Computed values

DFT (r2SCAN) predicts that Ca3Pa2MgP6 in C2/m has a mean Bader charge (Ca) of 1.45 e, a mean Bader charge (Pa) of 2.03 e, a mean Bader charge (Mg) of 1.67 e and a mean Bader charge (P) of -1.68 e.
r2SCAN+U predicts that GeMoO4 in I41md has a mean Bader charge (Ge) of 2.55 e, a mean Bader charge (Mo) of 2.41 e and a mean Bader charge (O) of -1.24 e.
DFT (r2SCAN) predicts that La3Co2In3 in P-62m has a mean Bader charge (La) of 1.23 e, a mean Bader charge (Co) of -0.85 e and a mean Bader charge (In) of -0.66 e.
DFT (r2SCAN) predicts that IrPd3Al4 in R3 has a mean Bader charge (Ir) of -3.05 e, a mean Bader charge (Pd) of -1.61 e and a mean Bader charge (Al) of 1.97 e.
r2SCAN+U+rVV10 gives C4H14N2O10S2V in P-1 a mean Bader charge (N) of -1.11 e, a mean Bader charge (H) of 0.30 e, a mean Bader charge (V) of 2.14 e, a mean Bader charge (C) of 0.28 e, a mean Bader charge (O) of -1.34 e and a mean Bader charge (S) of 4.07 e.
DFT (r2SCAN) predicts that VRh6Zn in P4/mmm has a mean Bader charge (V) of 1.32 e, a mean Bader charge (Rh) of -0.30 e and a mean Bader charge (Zn) of 0.50 e.
DFT (r2SCAN) gives Zr3C2N in C2/c a mean Bader charge (Zr) of 2.03 e, a mean Bader charge (C) of -2.10 e and a mean Bader charge (N) of -1.89 e.
DFT (r2SCAN) gives (VO)2(SeO3)3 in P21/c a mean Bader charge (V) of 2.32 e, a mean Bader charge (Se) of 2.16 e and a mean Bader charge (O) of -1.01 e.
DFT (r2SCAN) gives MoRh2Ir in Ama2 a mean Bader charge (Mo) of 1.10 e, a mean Bader charge (Rh) of -0.28 e and a mean Bader charge (Ir) of -0.53 e.
DFT (r2SCAN) gives SrNi3Zn2 in P6/mmm a mean Bader charge (Sr) of 1.31 e, a mean Bader charge (Ni) of -0.41 e and a mean Bader charge (Zn) of -0.04 e.
r2SCAN+rVV10 gives C6H12ClNO2 in P21 a mean Bader charge (C) of 0.38 e, a mean Bader charge (H) of 0.17 e, a mean Bader charge (O) of -1.24 e, a mean Bader charge (N) of -1.10 e and a mean Bader charge (Cl) of -0.75 e.
DFT (r2SCAN) predicts that Ba2MoO5 in Pna21 has a mean Bader charge (Ba) of 1.61 e, a mean Bader charge (Mo) of 2.78 e and a mean Bader charge (O) of -1.20 e.
DFT (r2SCAN) gives MnRh3In2 in Cmmm a mean Bader charge (Mn) of 0.85 e, a mean Bader charge (Rh) of -0.73 e and a mean Bader charge (In) of 0.67 e.
r2SCAN+U predicts that SnVO2 in C2/m has a mean Bader charge (Sn) of 0.69 e, a mean Bader charge (V) of 1.93 e and a mean Bader charge (O) of -1.31 e.
DFT (r2SCAN) gives scandium vanadate (ScVO4) in P21/c a mean Bader charge (Sc) of 2.14 e, a mean Bader charge (V) of 2.40 e and a mean Bader charge (O) of -1.13 e.
DFT (r2SCAN) predicts that Ba7Pd2Ag2 in Imm2 has a mean Bader charge (Ba) of 0.91 e, a mean Bader charge (Pd) of -1.80 e and a mean Bader charge (Ag) of -1.39 e.
DFT (r2SCAN) predicts that ZrAl2B6 in P6/mmm has a mean Bader charge (Zr) of 1.61 e, a mean Bader charge (Al) of 2.28 e and a mean Bader charge (B) of -1.03 e.
r2SCAN+rVV10 gives Pb2MgBr6 in C2/m a mean Bader charge (Pb) of 1.18 e, a mean Bader charge (Mg) of 1.72 e and a mean Bader charge (Br) of -0.68 e.
r2SCAN+rVV10 predicts that Rb3TaS4 in Pnma has a mean Bader charge (Rb) of 0.83 e, a mean Bader charge (Ta) of 2.05 e and a mean Bader charge (S) of -1.13 e.
DFT (r2SCAN) gives LaZn in Pnma a mean Bader charge (La) of 1.08 e and a mean Bader charge (Zn) of -1.08 e.
DFT (r2SCAN) predicts that copper iron selenide (CuFeSe2) in P-42m has a mean Bader charge (Cu) of 0.39 e, a mean Bader charge (Fe) of 1.00 e and a mean Bader charge (Se) of -0.69 e.
DFT (r2SCAN) predicts that BaBiTeO6 in P312 has a mean Bader charge (Ba) of 1.71 e, a mean Bader charge (Bi) of 2.21 e, a mean Bader charge (Te) of 3.37 e and a mean Bader charge (O) of -1.22 e.
DFT (r2SCAN) predicts that VPt6Al in P4/mmm has a mean Bader charge (V) of 1.44 e, a mean Bader charge (Pt) of -0.60 e and a mean Bader charge (Al) of 2.13 e.
DFT (r2SCAN) predicts that YRh7 in Fm-3m has a mean Bader charge (Y) of 1.62 e and a mean Bader charge (Rh) of -0.23 e.